Relaxed structures from a DFT study of interstitial H at the 90° Shockley partial in Ge (Fd-3m)

They can include metastable forms and reference structures, such as a clean host or a free molecule. Learned potentials proposed many of the starting structures, and made any amorphous part.

The defect in the dipole's cell (Ge576H, charge +1), relaxed in r2SCAN:
577
Lattice="19.6666 -19.7399 -0.006 21.9507 19.7399 -0.0039 0 0 16.0607" pbc="T T T"
Ge 17.182 -13.563 0.036
Ge 24.11 -13.549 0.037
Ge 19.496 -12.739 0.032
Ge 26.378 -12.672 0.031
Ge 12.453 -10.283 0.027
Ge 7.799 -6.939 0.048
Ge 10.132 -6.041 0.044
Ge 32.022 3.603 0.01
Ge 32.052 6.104 0.012
Ge 34.397 6.951 0.029
Ge 27.409 9.463 -0.003
Ge 29.746 10.299 0.026
Ge 15.853 12.689 0.038
Ge 22.722 12.736 0.025
Ge 18.141 13.501 0.005
Ge 25.03 13.566 0.038
Ge 18.079 15.934 0.017
Ge 21.94 -16.853 0.085
Ge 17.287 -16.023 0.078
Ge 10.122 -3.518 0.066
Ge 33.287 -3.055 0.088
Ge 5.285 -2.867 0.103
Ge 39.78 -0.431 0.094
Ge 37.48 0.423 0.063
Ge 36.931 2.854 0.083
Ge 9.035 3.032 0.114
Ge 4.543 3.735 0.093
Ge 24.932 16.026 0.075
Ge 20.324 16.839 0.06
Ge 2.594 0.425 0.175
Ge 4.947 -0.407 0.254
Ge 33.478 -0.665 0.467
Ge 9.485 0.654 0.542
H 34.939 -0.536 1.413
Ge 11.86 0.667 1.49
Ge 16.442 -0.418 1.769
Ge 23.387 -0.413 1.842
Ge 30.129 -0.445 1.837
Ge 18.801 0.409 1.837
Ge 25.748 0.42 1.801
Ge 29.778 -10.216 1.946
Ge 32.094 -7.072 1.946
Ge 20.656 -6.176 1.949
Ge 27.545 -6.148 1.943
Ge 20.769 -3.712 1.91
Ge 27.628 -3.699 1.924
Ge 13.73 -3.632 1.898
Ge 16.132 -2.868 1.896
Ge 23.103 -2.866 1.908
Ge 19.09 2.861 1.897
Ge 26.053 2.871 1.913
Ge 12.302 3.049 1.864
Ge 21.422 3.702 1.912
Ge 28.448 3.651 1.925
Ge 14.615 3.753 1.882
Ge 14.674 6.193 1.925
Ge 21.538 6.162 1.95
Ge 16.977 6.989 1.949
Ge 10.12 7.108 1.941
Ge 12.434 10.249 1.948
Ge 20.663 -13.562 2.043
Ge 15.946 -12.802 2.034
Ge 22.957 -12.727 2.038
Ge 15.944 -10.312 2.003
Ge 22.922 -10.27 1.997
Ge 18.281 -9.481 1.993
Ge 11.283 -9.424 2.035
Ge 25.215 -9.42 1.989
Ge 18.323 -7.009 1.954
Ge 25.241 -6.971 1.956
Ge 11.304 -6.913 2.039
Ge 13.662 -6.118 1.956
Ge 29.941 -2.914 1.962
Ge 36.522 -0.639 2.016
Ge 28.528 6.135 1.969
Ge 35.552 6.063 2.038
Ge 7.85 6.262 2.049
Ge 30.886 6.934 2.036
Ge 23.866 6.995 1.961
Ge 17.003 9.433 1.99
Ge 30.911 9.44 2.035
Ge 23.907 9.459 1.997
Ge 19.297 10.265 1.996
Ge 26.234 10.283 2.009
Ge 19.27 12.716 2.034
Ge 26.216 12.754 2.042
Ge 21.56 13.554 2.041
Ge 18.482 -16.856 2.085
Ge 20.773 -16.019 2.085
Ge 34.378 -6.258 2.057
Ge 6.589 -6.142 2.062
Ge 34.354 -3.823 2.131
Ge 6.513 -3.668 2.098
Ge 36.653 -3.06 2.056
Ge 8.831 -2.767 2.113
Ge 33.099 2.792 2.093
Ge 5.688 2.898 2.111
Ge 35.568 3.537 2.063
Ge 7.909 3.83 2.109
Ge 21.46 16.009 2.077
Ge 23.745 16.851 2.092
Ge 1.49 -0.425 2.183
Ge 40.761 0.422 2.151
Ge 6.053 0.446 2.286
Ge 32.388 0.414 2.348
Ge 8.433 -0.325 2.479
Ge 12.928 -0.313 3.573
Ge 15.325 0.422 3.752
Ge 28.998 0.382 3.824
Ge 28.63 -7.022 3.947
Ge 30.945 -6.321 3.946
Ge 30.959 -3.917 3.944
Ge 17.28 -3.706 3.91
Ge 24.199 -3.703 3.925
Ge 19.639 -2.882 3.914
Ge 26.509 -2.875 3.921
Ge 12.562 -2.763 3.897
Ge 19.919 -0.427 3.851
Ge 26.694 -0.418 3.874
Ge 22.27 0.421 3.861
Ge 15.663 2.868 3.882
Ge 22.551 2.875 3.918
Ge 17.982 3.69 3.909
Ge 24.906 3.707 3.926
Ge 11.254 3.935 3.897
Ge 11.258 6.336 3.936
Ge 13.572 7.038 3.936
Ge 17.159 -13.583 4.044
Ge 19.477 -12.755 4.04
Ge 26.37 -12.687 4.045
Ge 12.448 -10.295 4.037
Ge 19.45 -10.292 4.004
Ge 26.338 -10.254 4
Ge 14.786 -9.461 4.006
Ge 21.764 -9.459 3.997
Ge 28.628 -9.441 3.956
Ge 14.822 -6.974 3.966
Ge 21.794 -6.999 3.962
Ge 17.175 -6.174 3.956
Ge 24.103 -6.158 3.958
Ge 29.542 2.809 3.977
Ge 18.088 6.148 3.952
Ge 25.019 6.173 3.965
Ge 34.385 6.933 4.05
Ge 20.4 6.982 3.962
Ge 27.369 6.982 3.982
Ge 20.438 9.441 4
Ge 13.575 9.458 3.958
Ge 27.408 9.464 4.014
Ge 15.87 10.25 4.004
Ge 22.746 10.276 4.01
Ge 29.747 10.296 4.045
Ge 22.72 12.737 4.046
Ge 21.936 -16.858 4.1
Ge 17.251 -16.048 4.07
Ge 24.103 -13.558 4.051
Ge 7.801 -6.941 4.064
Ge 10.133 -6.042 4.059
Ge 10.124 -3.519 4.081
Ge 33.172 -2.992 4.13
Ge 5.284 -2.869 4.118
Ge 39.567 -0.44 4.116
Ge 36.874 2.853 4.071
Ge 9.037 3.031 4.128
Ge 31.981 3.585 4.132
Ge 4.539 3.729 4.107
Ge 32.033 6.089 4.081
Ge 15.846 12.681 4.061
Ge 18.123 13.517 4.06
Ge 25.03 13.564 4.055
Ge 18.053 15.958 4.127
Ge 24.931 16.024 4.093
Ge 20.298 16.848 4.091
Ge 2.594 0.423 4.193
Ge 37.143 0.389 4.168
Ge 4.947 -0.409 4.27
Ge 32.564 -0.646 4.587
Ge 9.49 0.653 4.556
Ge 11.863 0.668 5.505
Ge 30.247 -0.679 5.606
Ge 16.444 -0.419 5.785
Ge 27.56 -3.771 5.928
Ge 20.764 -3.71 5.931
Ge 13.732 -3.633 5.912
Ge 29.862 -3.063 5.922
Ge 16.133 -2.869 5.912
Ge 23.093 -2.867 5.931
Ge 23.325 -0.41 5.899
Ge 18.804 0.406 5.856
Ge 25.647 0.44 5.889
Ge 19.091 2.858 5.914
Ge 26.023 2.884 5.95
Ge 12.302 3.05 5.88
Ge 21.422 3.7 5.931
Ge 14.615 3.754 5.897
Ge 14.673 6.194 5.94
Ge 22.944 -12.741 6.05
Ge 15.965 -10.28 6.017
Ge 22.907 -10.287 6.01
Ge 29.773 -10.223 5.961
Ge 18.295 -9.463 6.008
Ge 25.198 -9.445 6.003
Ge 32.084 -7.09 5.963
Ge 18.329 -6.997 5.97
Ge 25.215 -7.003 5.969
Ge 20.659 -6.171 5.966
Ge 27.514 -6.203 5.952
Ge 13.664 -6.12 5.97
Ge 28.412 3.682 5.978
Ge 21.538 6.161 5.966
Ge 28.514 6.155 6.003
Ge 16.976 6.989 5.964
Ge 23.866 6.993 5.978
Ge 10.118 7.103 5.956
Ge 17.001 9.432 6.006
Ge 23.908 9.458 6.012
Ge 12.43 10.236 5.967
Ge 19.297 10.26 6.015
Ge 26.235 10.283 6.026
Ge 18.454 -16.86 6.087
Ge 20.753 -16.029 6.091
Ge 13.658 -13.591 6.065
Ge 20.649 -13.573 6.054
Ge 15.985 -12.754 6.05
Ge 11.285 -9.428 6.05
Ge 11.306 -6.916 6.053
Ge 34.354 -6.247 6.055
Ge 6.591 -6.143 6.076
Ge 34.296 -3.813 6.12
Ge 6.516 -3.669 6.111
Ge 36.524 -2.912 6.101
Ge 8.834 -2.768 6.127
Ge 40.692 0.414 6.135
Ge 33.349 2.805 6.122
Ge 5.689 2.897 6.124
Ge 35.68 3.674 6.089
Ge 7.909 3.828 6.123
Ge 7.848 6.259 6.064
Ge 30.874 6.948 6.076
Ge 30.908 9.449 6.062
Ge 19.269 12.71 6.06
Ge 26.218 12.754 6.057
Ge 21.553 13.562 6.056
Ge 21.455 16.021 6.099
Ge 23.742 16.855 6.105
Ge 36.1 -0.468 6.235
Ge 1.447 -0.426 6.168
Ge 6.061 0.447 6.296
Ge 8.438 -0.325 6.492
Ge 33.724 0.362 6.457
Ge 12.93 -0.313 7.589
Ge 29.239 0.323 7.672
Ge 26.847 -0.419 7.816
Ge 15.327 0.423 7.769
Ge 30.944 -3.923 7.942
Ge 17.278 -3.705 7.929
Ge 24.21 -3.695 7.941
Ge 19.636 -2.881 7.936
Ge 26.525 -2.868 7.926
Ge 12.564 -2.763 7.911
Ge 19.898 -0.425 7.886
Ge 22.237 0.425 7.909
Ge 29.622 2.778 7.939
Ge 15.661 2.87 7.898
Ge 22.541 2.877 7.944
Ge 17.981 3.688 7.925
Ge 11.254 3.935 7.912
Ge 19.459 -10.28 8.021
Ge 26.335 -10.257 8.015
Ge 14.792 -9.454 8.022
Ge 21.77 -9.452 8.014
Ge 28.626 -9.446 7.972
Ge 14.824 -6.969 7.984
Ge 21.801 -6.992 7.979
Ge 28.628 -7.028 7.962
Ge 30.944 -6.323 7.963
Ge 17.177 -6.171 7.973
Ge 24.111 -6.153 7.973
Ge 24.893 3.716 7.96
Ge 18.087 6.145 7.965
Ge 25.013 6.18 7.989
Ge 11.258 6.337 7.952
Ge 13.573 7.036 7.954
Ge 20.399 6.979 7.978
Ge 27.361 6.994 8.01
Ge 20.439 9.436 8.015
Ge 13.577 9.455 7.976
Ge 27.407 9.472 8.036
Ge 15.868 10.262 8.013
Ge 22.746 10.277 8.022
Ge 21.929 -16.858 8.106
Ge 17.281 -16.026 8.095
Ge 17.179 -13.564 8.063
Ge 24.1 -13.561 8.064
Ge 19.491 -12.742 8.058
Ge 26.367 -12.69 8.059
Ge 12.452 -10.284 8.057
Ge 7.801 -6.937 8.082
Ge 10.135 -6.042 8.073
Ge 10.127 -3.519 8.095
Ge 33.165 -3.011 8.141
Ge 5.287 -2.865 8.128
Ge 36.921 2.875 8.104
Ge 9.037 3.031 8.143
Ge 32.066 3.534 8.105
Ge 4.534 3.727 8.117
Ge 32.063 6.058 8.079
Ge 34.4 6.951 8.068
Ge 29.746 10.303 8.067
Ge 15.838 12.698 8.06
Ge 22.722 12.738 8.055
Ge 18.109 13.554 8.059
Ge 25.03 13.568 8.066
Ge 18.016 16.007 8.104
Ge 24.934 16.028 8.104
Ge 20.282 16.857 8.107
Ge 39.613 -0.424 8.165
Ge 2.581 0.422 8.18
Ge 37.251 0.413 8.197
Ge 4.939 -0.407 8.267
Ge 32.707 -0.632 8.574
Ge 9.493 0.655 8.569
Ge 11.864 0.669 9.519
Ge 30.345 -0.647 9.585
Ge 16.436 -0.418 9.808
Ge 20.775 -3.705 9.947
Ge 27.591 -3.743 9.937
Ge 13.73 -3.632 9.93
Ge 29.905 -3.031 9.929
Ge 16.131 -2.868 9.93
Ge 23.107 -2.861 9.946
Ge 23.395 -0.409 9.892
Ge 18.792 0.409 9.885
Ge 25.757 0.423 9.852
Ge 19.084 2.86 9.934
Ge 26.063 2.874 9.948
Ge 12.302 3.051 9.896
Ge 14.613 3.757 9.915
Ge 15.971 -10.273 10.034
Ge 22.918 -10.276 10.026
Ge 29.774 -10.223 9.977
Ge 18.301 -9.457 10.024
Ge 25.209 -9.433 10.019
Ge 32.089 -7.088 9.979
Ge 18.335 -6.992 9.986
Ge 25.23 -6.988 9.985
Ge 20.666 -6.166 9.982
Ge 27.531 -6.182 9.966
Ge 13.664 -6.117 9.987
Ge 28.464 3.648 9.954
Ge 21.414 3.701 9.951
Ge 28.535 6.132 10.001
Ge 14.671 6.198 9.96
Ge 21.535 6.159 9.983
Ge 16.975 6.99 9.975
Ge 23.859 6.999 9.996
Ge 10.117 7.103 9.972
Ge 17.002 9.433 10.011
Ge 23.906 9.463 10.027
Ge 12.431 10.238 9.984
Ge 19.295 10.27 10.02
Ge 26.231 10.29 10.042
Ge 18.484 -16.848 10.107
Ge 20.774 -16.017 10.109
Ge 13.669 -13.584 10.082
Ge 20.664 -13.561 10.071
Ge 15.995 -12.746 10.067
Ge 22.956 -12.731 10.066
Ge 11.288 -9.422 10.067
Ge 11.306 -6.912 10.07
Ge 34.363 -6.249 10.07
Ge 6.589 -6.135 10.09
Ge 34.31 -3.816 10.126
Ge 6.517 -3.663 10.124
Ge 36.537 -2.897 10.112
Ge 8.835 -2.766 10.14
Ge 40.774 0.431 10.141
Ge 33.382 2.78 10.141
Ge 5.683 2.897 10.137
Ge 35.701 3.681 10.105
Ge 7.905 3.828 10.137
Ge 7.846 6.259 10.079
Ge 30.896 6.927 10.074
Ge 30.916 9.438 10.07
Ge 19.267 12.723 10.053
Ge 26.217 12.76 10.071
Ge 21.557 13.561 10.065
Ge 21.46 16.017 10.099
Ge 23.746 16.855 10.114
Ge 1.495 -0.421 10.184
Ge 36.176 -0.443 10.246
Ge 6.056 0.446 10.3
Ge 8.434 -0.323 10.5
Ge 33.799 0.338 10.502
Ge 12.921 -0.313 11.606
Ge 29.306 0.336 11.683
Ge 26.901 -0.413 11.829
Ge 15.316 0.423 11.786
Ge 17.283 -3.701 11.944
Ge 19.644 -2.877 11.95
Ge 26.55 -2.857 11.94
Ge 12.56 -2.763 11.928
Ge 19.93 -0.424 11.892
Ge 22.287 0.421 11.906
Ge 15.659 2.869 11.914
Ge 17.976 3.693 11.942
Ge 11.252 3.936 11.928
Ge 19.467 -10.272 12.037
Ge 26.342 -10.25 12.031
Ge 14.796 -9.449 12.038
Ge 21.779 -9.445 12.03
Ge 28.632 -9.436 11.988
Ge 14.827 -6.965 11.999
Ge 21.811 -6.985 11.995
Ge 28.638 -7.017 11.977
Ge 30.953 -6.311 11.978
Ge 17.181 -6.167 11.988
Ge 24.123 -6.144 11.989
Ge 30.967 -3.908 11.958
Ge 24.229 -3.686 11.955
Ge 29.645 2.789 11.952
Ge 22.554 2.876 11.95
Ge 24.91 3.707 11.955
Ge 18.084 6.151 11.981
Ge 25.019 6.174 11.994
Ge 11.257 6.339 11.969
Ge 13.57 7.045 11.973
Ge 20.397 6.981 11.99
Ge 27.368 6.984 12.005
Ge 20.439 9.437 12.02
Ge 13.574 9.468 11.999
Ge 27.409 9.466 12.041
Ge 15.874 10.251 12.024
Ge 22.746 10.277 12.037
Ge 21.938 -16.853 12.127
Ge 17.302 -16.013 12.111
Ge 17.192 -13.553 12.079
Ge 24.105 -13.554 12.082
Ge 19.503 -12.733 12.073
Ge 26.372 -12.684 12.076
Ge 12.457 -10.279 12.073
Ge 7.799 -6.934 12.091
Ge 10.133 -6.04 12.089
Ge 10.123 -3.517 12.112
Ge 5.289 -2.865 12.143
Ge 36.95 2.882 12.114
Ge 32.091 3.535 12.111
Ge 4.54 3.733 12.137
Ge 32.076 6.061 12.092
Ge 34.41 6.957 12.083
Ge 29.745 10.306 12.068
Ge 15.855 12.68 12.063
Ge 22.724 12.737 12.067
Ge 18.124 13.544 12.064
Ge 25.032 13.567 12.081
Ge 18.042 15.995 12.096
Ge 24.938 16.027 12.114
Ge 20.305 16.853 12.11
Ge 33.199 -3.025 12.16
Ge 39.702 -0.422 12.153
Ge 2.617 0.429 12.195
Ge 37.378 0.43 12.159
Ge 9.033 3.033 12.158
Ge 4.961 -0.405 12.285
Ge 32.78 -0.647 12.62
Ge 9.48 0.655 12.586
Ge 11.854 0.668 13.536
Ge 30.415 -0.621 13.616
Ge 16.441 -0.418 13.816
Ge 13.73 -3.632 13.945
Ge 29.927 -2.995 13.938
Ge 16.131 -2.867 13.943
Ge 23.42 -0.407 13.908
Ge 18.801 0.409 13.885
Ge 25.792 0.424 13.868
Ge 19.09 2.861 13.944
Ge 12.298 3.049 13.911
Ge 14.611 3.754 13.929
Ge 15.976 -10.266 14.05
Ge 22.922 -10.271 14.044
Ge 29.777 -10.212 13.995
Ge 18.306 -9.452 14.04
Ge 25.215 -9.425 14.035
Ge 32.089 -7.054 14.009
Ge 18.339 -6.988 14.001
Ge 25.241 -6.979 14.002
Ge 20.671 -6.162 13.997
Ge 27.544 -6.169 13.983
Ge 13.664 -6.117 14.002
Ge 20.783 -3.701 13.961
Ge 27.612 -3.73 13.956
Ge 23.12 -2.857 13.959
Ge 26.061 2.877 13.955
Ge 21.423 3.703 13.959
Ge 28.45 3.66 13.951
Ge 28.529 6.142 14.006
Ge 14.672 6.194 13.972
Ge 21.537 6.163 13.994
Ge 16.973 6.992 13.994
Ge 23.865 6.994 14.006
Ge 10.119 7.111 13.99
Ge 17.001 9.437 14.032
Ge 23.907 9.459 14.04
Ge 12.429 10.262 14.009
Ge 19.301 10.254 14.03
Ge 18.484 -16.849 14.129
Ge 20.775 -16.014 14.131
Ge 13.683 -13.573 14.096
Ge 20.665 -13.558 14.089
Ge 16.006 -12.737 14.082
Ge 22.959 -12.726 14.084
Ge 11.286 -9.421 14.081
Ge 11.305 -6.912 14.085
Ge 34.387 -6.281 14.076
Ge 6.589 -6.141 14.106
Ge 34.359 -3.862 14.117
Ge 6.512 -3.667 14.142
Ge 36.578 -2.924 14.105
Ge 40.826 0.436 14.14
Ge 35.728 3.695 14.119
Ge 7.849 6.264 14.096
Ge 30.881 6.954 14.065
Ge 30.91 9.455 14.073
Ge 26.234 10.283 14.054
Ge 19.281 12.7 14.054
Ge 26.217 12.755 14.086
Ge 21.564 13.555 14.078
Ge 21.474 16.011 14.106
Ge 23.757 16.854 14.127
Ge 8.83 -2.767 14.158
Ge 36.354 -0.456 14.173
Ge 1.531 -0.419 14.196
Ge 33.41 2.815 14.157
Ge 5.687 2.9 14.156
Ge 7.908 3.832 14.156
Ge 6.052 0.448 14.329
Ge 34.045 0.401 14.403
Ge 8.43 -0.324 14.523
Ge 12.924 -0.313 15.619
Ge 29.365 0.358 15.727
Ge 15.322 0.423 15.797
Ge 12.56 -2.763 15.942
Ge 19.92 -0.424 15.897
Ge 26.937 -0.418 15.851
Ge 22.271 0.423 15.904
Ge 15.662 2.869 15.927
Ge 11.253 3.935 15.944
Ge 26.353 -10.233 16.048
Ge 21.775 -9.447 16.046
Ge 28.646 -9.409 16.006
Ge 14.825 -6.969 16.015
Ge 21.81 -6.986 16.009
Ge 28.659 -6.978 16
Ge 17.177 -6.171 16.002
Ge 30.972 -6.221 16.01
Ge 24.123 -6.143 16.004
Ge 30.976 -3.784 16.009
Ge 17.281 -3.704 15.957
Ge 24.233 -3.685 15.971
Ge 19.64 -2.879 15.96
Ge 26.56 -2.857 15.961
Ge 29.617 2.82 15.951
Ge 22.554 2.877 15.963
Ge 17.98 3.691 15.954
Ge 24.911 3.707 15.968
Ge 18.087 6.149 15.995
Ge 25.019 6.173 16.01
Ge 11.259 6.337 15.983
Ge 13.573 7.038 15.984
Ge 20.399 6.984 16.007
Ge 27.37 6.98 16.023
Ge 20.438 9.442 16.042
Ge 13.579 9.458 16.006
Ge 15.873 10.256 16.049
Ge 19.463 -10.277 16.053
Ge 14.791 -9.454 16.053
Ge 22.747 10.275 16.052
